Computed values

compound  case  method  remark  quadrupole coupling C_Q of ¹⁷O [MHz]
amorphous InGaZnO4 of low density (4.75 g/cm³)  O atom (bonded to 1 In, 1 Ga and 1 Zn at 1.81 to 2.10 Å), defect-free, quenched sample 3  HSE06 on r2SCAN geometries  such values missed their lab check; a learned potential made the glass  4.59